Simulation summary

oxygen-vacancy–nitrogen complex near the interface of an amorphous SiO2 film on amorphous InGaZnO4 (2.2 Å deep in a-InGaZnO4, measured from interface 1) was studied in r²SCAN (remark: one site in one model; a metastable level in HSE06; the glass itself may hold the carrier; the same calculation in HSE06 missed its lab check), where its 0/-1 CTL referenced to the VBM of amorphous InGaZnO4 equals 0.88 eV.
a single oxygen vacancy with an added NH unit near the amorphous Al2O3/amorphous InGaZnO4 heterointerface (6.4 Å deep in a-InGaZnO4, measured from interface 1) was studied in HSE06 (remark: one site in one model; the glass itself may hold the carrier; the passivant doesn't stay bonded at the defect; includes a wider rearrangement of the stack; this method missed its lab check), where its +4/0 CTL referenced to the VBM of amorphous InGaZnO4 equals 1.98 eV.